crystal; symmetry; method; result
monoclinic CsC₄O₃SF₉; P2₁; r²SCAN+rVV10 shifted to the HSE06 gap; "refractive index at 589 nm normal to the ab plane 1.47; refractive index for 589 nm light polarised parallel to the b-axis 1.48; refractive index n along [100] at λ = 589 nm 1.50"
tetragonal cadmium thorium vanadium oxide CdThV₂O₈; I-4m2; r²SCAN shifted to the HSE06 gap; "ordinary index no at 589 nm (E ⊥ c) 2.07; index of refraction along c at a wavelength of 589 nm 2.23"
rhombohedral barium tungsten oxide Ba₃WO₆; R-3; r²SCAN shifted to the HSE06 gap; "ordinary index no at 589 nm (E ⊥ c) 2.03; index of refraction along c at a wavelength of 589 nm 2.00"
orthorhombic calcium ruthenium oxide Ca₂RuO₄; Pbca; r²SCAN shifted to the HSE06 gap; "refractive index n along [100] at λ = 589 nm 3.58; refractive index for 589 nm light polarised parallel to the b-axis 3.64; index of refraction along c at a wavelength of 589 nm 2.44"
trigonal cesium neptunium fluoride Cs₂NpF₆; P-3m1; r²SCAN shifted to the HSE06 gap; "ordinary index no at 589 nm (E ⊥ c) 1.53; index of refraction along c at a wavelength of 589 nm 1.51"
monoclinic C₇H₃BrFNO₃; P2₁; r²SCAN+rVV10 shifted to the HSE06 gap; "index of refraction at 589 nm along a principal axis tilted 42° from a 1.69; refractive index for 589 nm light polarised parallel to the b-axis 1.91; principal refractive index at 589 nm (axis inclined 35° to c) 2.13"
BaAg2F8; I422; r²SCAN shifted to the HSE06 gap; "ordinary index no at 589 nm (E ⊥ c) 1.62; index of refraction along c at a wavelength of 589 nm 1.78"
AgBiSCl2; Cmcm; r²SCAN shifted to the HSE06 gap+SOC; "refractive index n along [100] at λ = 589 nm 3.19; refractive index for 589 nm light polarised parallel to the b-axis 2.86; index of refraction along c at a wavelength of 589 nm 2.83"
K4AuHCl2; P2/m; r²SCAN+rVV10 shifted to the HSE06 gap; "index of refraction for 589 nm light polarized perpendicular to the bc-plane 1.76; index of refraction along c at a wavelength of 589 nm 1.80; refractive index for 589 nm light polarised parallel to the b-axis 1.82"
Cs4GeO4; P-1; r²SCAN shifted to the HSE06 gap; "refractive index at 589 nm in a direction 31° from the b axis 1.76; principal refractive index at 589 nm (axis inclined 40° to c) 1.77; principal refractive index at 589 nm (axis inclined 57° to c) 1.78"
tetragonal Ba₂BrCl₃; P-4m2; r²SCAN+rVV10 shifted to the HSE06 gap; "ordinary index no at 589 nm (E ⊥ c) 1.74; index of refraction along c at a wavelength of 589 nm 1.75"
triclinic NaCu₂TeCl₈; P-1; r²SCAN+rVV10 shifted to the HSE06 gap; "principal refractive index at 589 nm (axis inclined 50° to c) 1.96; refractive index at 589 nm in a direction 37° from the b axis 2.12; index of refraction at 589 nm along a principal axis tilted 18° from a 2.22"